Crystal  Space group  Theory  Mean atoms-in-molecules (AIM) charge on Co [e]  Mean atoms-in-molecules (AIM) charge on Cr [e]  Mean atoms-in-molecules (AIM) charge on S [e]
CrCoS₂  P4̄m2  r2SCAN+rVV10  0.55  1.16  -0.85